zinc aluminate spinel
functional: LAK
remark: doubtful: it includes the strain energy of another functional's geometry
heat of formation: -3.0 eV per atom
experimental value: formation enthalpy -2067 kJ/mol (cubic)

defect chalcopyrite cadmium indium selenide (space group I-4, No. 82)
functional: LDA
heat of formation: -0.5 eV per atom

Cs2HgO2 (space group I4/mmm, No. 139)
functional: LDA
heat of formation: -1.2 eV per atom

zinc selenide (ZnSe) (space group P63/mmc, No. 194)
functional: LAK
heat of formation: -0.5 eV per atom
experimental value: ZnSe (F-43m): formation enthalpy -163 kJ/mol, or -0.8447 eV/atom (298 K)

inverse perovskite Ti3InC
functional: PBEsol
heat of formation: -0.6 eV per atom

wurtzite indium antimonide, from an initial WZ structure
functional: PET-OMAD-S (machine-learned potential)
heat of formation: -0.1 eV per atom
experimental value: InSb (zincblende, F-43m): formation enthalpy -30.5 kJ/mol, or -0.158 eV/atom (300 K)

RuIrGeSi (space group P4mm)
functional: MACE-MPA-0 (machine-learned potential)
heat of formation: -0.3 eV per atom

NiRhAl2 (space group P4/mmm, No. 123)
functional: PBE
heat of formation: -0.8 eV per atom

GaBAs2 (space group P-4m2, No. 115)
functional: LDA
heat of formation: 0.0 eV per atom

MoTi2N3 (space group I4/mmm, No. 139)
functional: PET-OMAD-S (machine-learned potential)
heat of formation: -1.4 eV per atom

AgGaSn (space group R3m)
functional: PBE
heat of formation: 0.1 eV per atom

NaP3 (space group R-3m, No. 166)
functional: LDA
heat of formation: 0.4 eV per atom

WPtSi (space group F-43m, No. 216)
functional: PET-OMat-S (machine-learned potential)
heat of formation: 0.3 eV per atom

GaBPSb (space group P3m1, No. 156)
functional: PBEsol
heat of formation: 0.0 eV per atom

VAlNAs (space group P3m1, No. 156)
functional: PBEsol
heat of formation: -0.3 eV per atom

GaCuS2 (space group P3m1)
functional: PBEsol
heat of formation: -0.4 eV per atom